DFT results

crystal  space group  case  theory  remark  result
NaTiNBr  R3m  biaxially strained by -1% in the (11-20) plane  PBEsol  -  density of states within about 0.2 eV of the Fermi level 0.417 states/eV per atom; mean Fermi velocity 1.846 10⁵ m/s; spin polarisation near the Fermi level 26.25 %; largest spin moment on one atom 0.689 μB; energy relative to the unstrained cell 1.768 meV/atom; mean in-plane stress, positive in tension -1.634 GPa
AuCoAs  P-62m  external pressure of 2.5 GPa  r2SCAN  -  density of states within about 0.2 eV of the Fermi level 0.565 states/eV per atom; spin polarisation near the Fermi level -25.73 %; largest spin moment on one atom 1.682 μB
KLaCrO3  Imm2  using the KYCrO3 cell parameters  PBE  -  density of states within about 0.2 eV of the Fermi level 0.393 states/eV per atom; spin polarisation near the Fermi level 69.36 %; largest spin moment on one atom 2.844 μB
InBN2  P-6m2  -  rVV10  -  density of states within about 0.2 eV of the Fermi level 0.115 states/eV per atom
CaPb2  P6_3/mmc  -3% biaxial (0001) strain at constant perpendicular cell length  revPBE  -  density of states within about 0.2 eV of the Fermi level 0.463 states/eV per atom; energy relative to the unstrained cell 20.31 meV/atom; mean in-plane stress, positive in tension -3.283 GPa
HfSnS4  C2/m  -3.6% uniaxial deformation along [001], cell otherwise fixed  LDA  -  density of states within about 0.2 eV of the Fermi level 0.085 states/eV per atom
Ti4CrFe2Cu  R3m  -  PBEsol  -  density of states within about 0.2 eV of the Fermi level 0.836 states/eV per atom
Ti2Ru4PtAl3  R3m  +3% uniaxial deformation along [0001], cell otherwise fixed  r2SCAN  -  density of states within about 0.2 eV of the Fermi level 0.336 states/eV per atom; uniaxial stress, positive in tension 10.05 GPa
RuRhCo2  P3m1  biaxially strained by +1.5% in the (0001) plane  PW91  -  density of states within about 0.2 eV of the Fermi level 1.066 states/eV per atom; mean Fermi velocity 3.587 10⁵ m/s; spin polarisation near the Fermi level -10.78 %; largest spin moment on one atom 1.694 μB
AgCuIn2  Pmm2  external pressure of 8 GPa  PBEsol  -  density of states within about 0.2 eV of the Fermi level 0.258 states/eV per atom; mean Fermi velocity 9.606 10⁵ m/s
Nb2Si2CGe3  Amm2  -  PBEsol  -  density of states within about 0.2 eV of the Fermi level 0.642 states/eV per atom
TiNbSi4  Amm2  -  r2SCAN+rVV10  -  density of states within about 0.2 eV of the Fermi level 0.373 states/eV per atom
HfZrAs3Se  P4mm  biaxially strained by +1% in the (110) plane  r2SCAN  -  density of states within about 0.2 eV of the Fermi level 0.170 states/eV per atom
InAg3O2  R-3m  -  PBE+U  -  density of states within about 0.2 eV of the Fermi level 0.142 states/eV per atom
Ti4Ga3Al  Pmmm  -  RPBE  -  density of states within about 0.2 eV of the Fermi level 0.806 states/eV per atom
ordered In0.5Ga0.25Al0.25Sb  P3m1  biaxially strained by -3.6% in the (11-20) plane  PBEsol  -  density of states within about 0.2 eV of the Fermi level 0.035 states/eV per atom
rock-salt zirconium carbide  Fm-3m  +4.5% uniaxial deformation along [001], cell otherwise fixed  RPBE  -  density of states within about 0.2 eV of the Fermi level 0.157 states/eV per atom; mean Fermi velocity 5.526 10⁵ m/s; energy relative to the unstrained cell 31.23 meV/atom; uniaxial stress, positive in tension 15.65 GPa
ordered Sr0.5Ca0.5RuO3  I-42m  biaxially strained by -2.4% in the (001) plane  PBEsol  -  density of states within about 0.2 eV of the Fermi level 0.537 states/eV per atom; spin polarisation near the Fermi level -13.98 %; largest spin moment on one atom 0.834 μB; energy relative to the unstrained cell 13.76 meV/atom; mean in-plane stress, positive in tension -7.883 GPa
CrMoO6  P4/mmm  -  r2SCAN  -  density of states within about 0.2 eV of the Fermi level 0.437 states/eV per atom
platinum silicide (PtSi)  P2_13  -  PBE  -  density of states within about 0.2 eV of the Fermi level 0.268 states/eV per atom
Nb3V3Sn2  R32  biaxially strained by +1.6% in the (0001) plane  LDA  -  density of states within about 0.2 eV of the Fermi level 1.273 states/eV per atom; energy relative to the unstrained cell 4.362 meV/atom; mean in-plane stress, positive in tension 3.197 GPa
HgMnSe2  R3m  -  PW91  doubtful  density of states within about 0.2 eV of the Fermi level 0.050 states/eV per atom; spin polarisation near the Fermi level 26.46 %
Ga2NP  P3m1  -  SCAN  -  density of states within about 0.2 eV of the Fermi level 0.060 states/eV per atom
RuIr2Co3  P3m1  -  PW91  -  density of states within about 0.2 eV of the Fermi level 1.069 states/eV per atom; spin polarisation near the Fermi level -8.93 %; largest spin moment on one atom 1.769 μB